Computed values

Within LDA, the 8-formula-unit anatase TiO2 cell containing 4 La_Ti and 2 oxygen vacancies (V_O) (lowest-energy configuration in the search, zero-stress geometry, symmetry P21/c, a ≤ b along the parent anatase axes) (remark: not checked against measurements; the anatase cell is probably only metastable; the anatase cell is partly reconstructed) is found to have a unit cell parameter a of 3.711 Å, a lattice constant b of 3.969 Å, a c of 11.673 Å, a V/Z of 42.61 Å^3 and a largest absolute difference between a cell angle and 90° of 7.5 degrees. the gas-phase reaction TaCl5 + SiH4 → TaHCl4 + SiH3Cl was studied in PBE0-D3(BJ) (remark: not checked against measurements), where its ΔrH(298 K) equals 35.8 kJ mol⁻¹ and its reaction entropy at 298 K and 1 bar equals 29 J/(mol K). Within r²SCAN+rVV10, the etch step (*N)3SiF + HF(g) → (*N)2SiF2 + *NH (HF breaking the Si-N back bond) on amorphous Si3N4 slab bearing 4.3 NH2 and 4.3 NH per square nanometer of surface (cleavage of the 1.78 Å bond of the Si initially coordinated by F at 1.60 Å and N at 1.73, 1.76 and 1.78 Å, cell area 1.16 nm²) (remark: its edge-sharing tetrahedra may be unusually reactive; one patch of a glass that a learned potential made; one site of one small amorphous model; the surface is metastable, as it has a lower form) is found to have an interatomic distance between the newly bonded Si and F atoms in the product of 1.59 Å and an interatomic distance between the newly bonded N and H atoms in the product of 1.01 Å. Within transition-state theory on HSE06-D3(BJ)//r²SCAN+rVV10, the reaction O-H* + MoO2Cl2 → O-MoO2Cl* + HCl at a full inhibitor layer of hexanethiol (bound by HexSH + OH* → C6H13S* + H2O; 4.5 per nm²), less one molecule per cell, on amorphous Al2O3 surface bearing 7.2 OH groups per nm² (surface cell area 1.11 nm², p = 10 Pa) (remark: not checked against measurements; from a constrained structure, not a true saddle; one patch of a glass that a learned potential made; the slab has a lower form; with estimated vibrations) is found to have a log k (base 10, k in s⁻¹) for the surface reaction from the adsorbed state at 400 °C of 5.2.